DFT results

1. Si₄GeSn₃ (space group P3m1, no. 156), +0.8% isotropic strain within the (0001) plane: PET-MAD-S 1.6 (machine-learned potential) volume 26.2 A^3/atom
2. HgPb₃S₄ (space group P1, no. 1): HSE06 hybrid DFT calculated direct gap E_g,dir 1.315 eV
3. C10F8 (space group P21/c), +0.8% uniaxial strain along [010]: rVV10 lattice parameter a 9.106 Å, unit cell dimension b 6.099 Å, c-axis lattice parameter 8.674 Å, volumetric mass density 2.093 g cm⁻³, average distance from each atom to its closest neighbor 1.358 Å, shortest C nearest-neighbour distance 1.344 Å
4. Mo2Rh3Co3 (space group Amm2): PBEsol+DMFT calculated band gap E_g 0.00 eV
5. RhNi₄ (space group I4/m, no. 87): DFT (PBEsol) density of states within about 0.2 eV of the Fermi energy 1.430 states/eV per atom, spin polarisation near the Fermi level -49.04 %, maximum local spin moment 0.734 Bohr magnetons
6. Ca₃SrPo₄ (space group Pm-3m, no. 221): HSE06 hybrid DFT volume 36.4 A^3/atom
7. Ga2Te3 (space group P61): r2SCAN meta-GGA calculated direct gap E_g,dir 1.050 eV
8. ZnHgCdTe₃ (space group I4mm, no. 107), at 1 GPa: vdW-DF3-opt2 density of states within about 0.2 eV of the Fermi energy 0.494 states/eV per atom
9. TaPd2Al (space group P63/mmc): HSE06 hybrid DFT (remark: doubtful: it includes the strain energy of another functional's geometry) formation energy -0.58 eV atom⁻¹
10. Cu₃Ta (space group Pmmn, no. 59): MACE-MPA-0 (machine-learned potential) G_Hill 59.47 GPa, Young's modulus E in the Hill approximation 160.8 GPa, largest normal-mode wavenumber at the simulation cell's Brillouin-zone center 208.5 cm⁻¹, ν_VRH 0.352, v_L (polycrystal) 4.768 km/s, transverse sound velocity v_t of the polycrystalline aggregate 2.276 km/s
11. InZr₂N MAX phase: HSE06 hybrid DFT volume 17.3 A^3/atom
12. ZnMnAsO (space group P4/nmm), spins parallel: DFT (PBEsol) net magnetization 1.05 μB/atom
13. AlFeMn₂ (space group Fm-3m, no. 225): PBEsol+DMFT (remark: not the ground state) calculated band gap E_g 0.00 eV
14. BaCaHf2O6 (space group Fm-3m): SevenNet-l3i5 (machine-learned potential) v_L (polycrystal) 6.332 km/s, transverse sound velocity v_t of the polycrystalline aggregate 3.638 km/s, Debye characteristic temperature from elastic data 495.1 K
15. HgCd₅S₅Se (space group Cm, no. 8): HSE06@PBE calculated direct gap E_g,dir 1.535 eV
16. Pb4SSe2Te (space group R3m): DFT (PBEsol) formation energy -0.50 eV atom⁻¹